ωB97M-V//ωB97X-D3(BJ) run on gaseous NCl2Br, name: bromodichloroamine finished: IE_v = 10.10 eV
B2GP-PLYP-D3(BJ)//ωB97X-D3(BJ) run on gaseous TeO2F2, name: difluorodioxotellurium (remark: not checked against measurements) finished: IE_v = 12.87 eV, AIE = 12.22 eV, vertical electron affinity = 2.01 eV, vertical electron detachment energy of the anion = 4.81 eV
PBE0-D3(BJ)//ωB97X-D3(BJ) run on gaseous CH3OO, name: methylperoxyl radical (remark: not checked against measurements) finished: IE_v = 10.52 eV, vertical electron affinity = 0.42 eV, vertical electron detachment energy of the anion = 1.29 eV
r²SCAN-D4//ωB97X-D3(BJ) run on gaseous SnCpMe3, name: (cyclopentadienyl)trimethyltin (remark: not checked against measurements) finished: IE_v = 7.72 eV, AIE = 7.27 eV, adiabatic electron affinity including structural rearrangement of the anion = 0.23 eV, vertical detachment energy of the isomerized anion = 1.76 eV
CCSD(T)//ωB97X-D3(BJ) run on gaseous SiF2(NH2)2, name: diaminodifluorosilane (remark: not checked against measurements) finished: IE_v = 10.93 eV, AIE = 9.84 eV
ωB97M-V//ωB97X-D3(BJ) run on gaseous MoH2Cl4, name: tetrachlorodihydridomolybdenum (remark: not checked against measurements; the neutral has a lower form) finished: IE_v = 10.39 eV, IP_ad (cation is a complex of weakly interacting fragments) = 7.21 eV, vertical electron affinity = 3.57 eV
r²SCAN-D4//ωB97X-D3(BJ) run on gaseous Ni(CO)2(NH3), name: amminedicarbonylnickel (remark: not checked against measurements; the double hybrid and the other functionals disagree) finished: IE_v = 7.58 eV, AIE = 7.26 eV
B2GP-PLYP-D3(BJ)//ωB97X-D3(BJ) run on gaseous OMCTS, name: octamethylcyclotetrasiloxane finished: IE_v = 9.85 eV, AIE = 8.94 eV
ωB97M-V//ωB97X-D3(BJ) run on gaseous GaCl3(OH2), name: aquatrichlorogallium (remark: not checked against measurements) finished: IE_v = 11.37 eV, AIE = 10.45 eV, vertical electron affinity = 0.08 eV, adiabatic electron affinity for forming the anion as weakly bound fragments = 1.51 eV, anion vertical detachment energy (anion consists of loosely bound fragments) = 3.62 eV
B2GP-PLYP-D3(BJ)//ωB97X-D3(BJ) run on gaseous AsOCl2, name: dichlorooxoarsenic (remark: not checked against measurements) finished: IE_v = 10.83 eV, AIE = 9.36 eV, vertical electron affinity = 3.73 eV, EA_ad = 4.38 eV, vertical electron detachment energy of the anion = 4.83 eV
r²SCAN-D4//ωB97X-D3(BJ) run on gaseous AlCl2(SMe), name: dichloro(methanethiolato)aluminium (remark: not checked against measurements) finished: IE_v = 9.59 eV, AIE = 9.20 eV, EA_ad = 1.18 eV, vertical electron detachment energy of the anion = 2.29 eV
CCSD(T)//ωB97X-D3(BJ) run on gaseous SiF2(OMe), name: difluoro(methoxo)silicon (remark: not checked against measurements) finished: IE_v = 9.37 eV, AIE = 7.82 eV, vertical electron affinity = 1.18 eV, EA_ad = 2.04 eV, vertical electron detachment energy of the anion = 2.96 eV
PBE0-D3(BJ)//ωB97X-D3(BJ) run on gaseous Hf(MeCp)(NMe2)3, name: tris(dimethylamido)(methylcyclopentadienyl)hafnium (remark: not checked against measurements) finished: IE_v = 6.77 eV, AIE = 6.50 eV
ωB97M-V//ωB97X-D3(BJ) run on gaseous Rh(CO)(PF3), name: carbonyl(trifluorophosphine)rhodium (remark: not checked against measurements; spin-contaminated) finished: IE_v = 8.09 eV
PBE0-D3(BJ)//ωB97X-D3(BJ) run on gaseous CClI3, name: chlorotriiodomethane finished: IE_v = 8.82 eV
r²SCAN-D4//ωB97X-D3(BJ) run on gaseous SiCpMe3, name: (cyclopentadienyl)trimethylsilane (remark: not checked against measurements) finished: IE_v = 7.95 eV, AIE = 7.55 eV